DFT results

r2SCAN molecular dynamics gives one impact of a neutral 25 eV Ar atom on fluorinated (1̄11) facet of m-HfO₂ carrying 18.3 F per nm² (incident at 30° from the normal, on a line that passes 1.72 Å from F 1.0 Å above the top and 1.09 Å from Hf 0.5 Å below the top, slab at 0 K, depths below the host's highest atom, negative above it) (remark: one trajectory, not a mean) a ΔPE at 227.5 fs of 10.94 eV.
r2SCAN molecular dynamics predicts that one impact of a neutral 25 eV Ar atom on Si(111), with one H on each top Si atom, after 7.8 exchanges per nm² of H for Br (incident along the normal, aimed at a point 0.1 Å from the highest Si atom, on a line that passes 0.10 Å from Br 2.2 Å above the top and 0.10 Å from Si at the top, slab at 0 K, depths below the host's highest atom, negative above it) (remark: one trajectory, not a mean) has a ΔPE at 1.2 fs of -0.02 eV, a ΔPE at 7.1 fs of 0.02 eV, a ΔPE at 13 fs of 0.65 eV, a ΔPE at 19.2 fs of 5.33 eV, a ΔPE at 26.8 fs of 17.80 eV and a ΔPE at 33.9 fs of 6.82 eV.
r2SCAN molecular dynamics gives the recoil ejection of N from the surface of (110) surface of molybdenum, initially bare, with 14.3 nitrogen atoms added per square nanometer (T = 0 K, cell area A = 0.84 nm², E_recoil = 8.372 eV, outward and ⊥ surface, outermost N bound to 2 substrate Mo atoms, single trajectory) a ΔPE at 5.23 fs of 2.03 eV, a ΔPE at 11.66 fs of 4.37 eV, a ΔPE at 19.66 fs of 5.47 eV, a ΔPE at 29.15 fs of 6.07 eV, a ΔPE at 39.94 fs of 6.48 eV and a ΔPE at 53.88 fs of 6.76 eV.